Simulation summary

Sn2Ge3SiN8 (R3m), point defect V_Sn^0 (4-fold site), 28-atom cell by DFT-r2SCAN => mean outward displacement of first-shell atoms from the defect site 0.054 angstrom, maximum host-atom displacement Δr_max 0.110 angstrom
CdZn3S3Se (P3m1), point defect Zn_Cd^0 (next to 1 S and 3 Se), 48-atom cell by DFT-HSE06 => mean outward displacement of first-shell atoms from the defect site -0.151 angstrom, maximum host-atom displacement Δr_max 0.187 angstrom
MgNi3 (P-4m2), point defect Mg_Ni^0 (16-fold site), 24-atom cell by DFT-r2SCAN => mean outward displacement of first-shell atoms from the defect site 0.036 angstrom, maximum host-atom displacement Δr_max 0.086 angstrom
Ta3Ru (Fm-3m), point defect V_Ta^0 (next to 4 Ru and 4 Ta), 32-atom cell by DFT-r2SCAN => mean outward displacement of first-shell atoms from the defect site -0.062 angstrom, maximum host-atom displacement Δr_max 0.187 angstrom
In4S3Se3 (Cm), point defect V_In^0 (site 4 of 4), 30-atom cell by DFT-HSE06 => mean outward displacement of first-shell atoms from the defect site -0.440 angstrom, maximum host-atom displacement Δr_max 2.009 angstrom
In2Ga3Al3Sb8 (P1), point defect V_In^0 (site 1 of 2), 32-atom cell by DFT-r2SCAN => mean outward displacement of first-shell atoms from the defect site -0.297 angstrom, maximum host-atom displacement Δr_max 0.392 angstrom
Mg6ZnIn2 (P-62m), point defect V_Mg^0 (12-fold site), 27-atom cell by DFT-r2SCAN => mean outward displacement of first-shell atoms from the defect site -0.088 angstrom, maximum host-atom displacement Δr_max 0.293 angstrom
Nb4Mn5Al (P4/mmm), point defect V_Mn^0 (next to 6 Mn and 8 Nb), 40-atom cell by DFT-PBEsol => mean outward displacement of first-shell atoms from the defect site -0.008 angstrom, maximum host-atom displacement Δr_max 0.154 angstrom
Sc5Se4S (I4/m), point defect S_Se^0, 30-atom cell by DFT-r2SCAN => mean outward displacement of first-shell atoms from the defect site -0.107 angstrom, maximum host-atom displacement Δr_max 0.124 angstrom
InAl2P3 (R3), point defect V_P^0 (site 3 of 4), 48-atom cell by DFT-r2SCAN => mean outward displacement of first-shell atoms from the defect site -0.165 angstrom, maximum host-atom displacement Δr_max 0.859 angstrom
Sn2Ge5Si (Cm), point defect Si_Sn^0 (next to 1 Ge, 2 Si and 1 Sn), 32-atom cell by DFT-r2SCAN => mean outward displacement of first-shell atoms from the defect site -0.172 angstrom, maximum host-atom displacement Δr_max 0.177 angstrom
Mg2IrSi2 (P4/mbm), point defect V_Si^0, 40-atom cell by DFT-r2SCAN => mean outward displacement of first-shell atoms from the defect site -0.048 angstrom, maximum host-atom displacement Δr_max 0.274 angstrom